Computed values

Q: What does PBEsol+D3(BJ) give for a (001)-oriented rock-salt caesium chloride surface [Fm-3m, No. 225] (film 13.8 angstroms in thickness)?
A: The CBM depth below vacuum is 1.01 eV.

Q: What does vdW-DF give for the (11-20) surface of Mg2CdZnO4 [R3m] (6.2 Å film)?
A: The CBM depth below vacuum is 4.01 eV.

Task: estimate the r²SCAN result for the (11-20) surface of Sn2SSe [R-3m] (8.3 Å film).
Answer: CBM depth below vacuum 3.74 eV

Task: estimate the TPSS result for a (11-20)-oriented GaAlP2 surface [P3m1, No. 156] (film 7.7 angstroms in thickness).
Answer: CBM depth below vacuum 3.87 eV

Q: What does r²SCAN give for a 2D form of Hf2S2TeSe?
A: The CBM depth below vacuum is 5.13 eV.

Task: estimate the PBEsol+D3 result for a sheet of GeS.
Answer: CBM depth below vacuum 3.49 eV

Task: estimate the PBE+D3 result for a 2D form of Sn2GeSe6 [C2/m, No. 12] (2 layers thick).
Answer: CBM depth below vacuum 5.52 eV

Q: What does HSE give for the (110) surface of beta-HgS [F-43m] (6.2 Å film)?
A: The CBM depth below vacuum is 4.30 eV.